| crystal | space group | system | theory | result |
|---|---|---|---|---|
| calcium metagermanate perovskite | Pnma, no. 62 | lead substitutional on germanium (Pb_Ge), 1 in 8 | HSE06 hybrid DFT | substitutional energy 3.82 eV |
| HfGeN2O | Cc, no. 9 | - | SG4 | mean high-frequency relative permittivity 4.124; directionally averaged long-wavelength refractive index 2.031 |